Simulation summary

r2SCAN run on monoclinic Zn2Li2RbCsS4 (space group C2) finished: volume = 22.9 Å³ per atom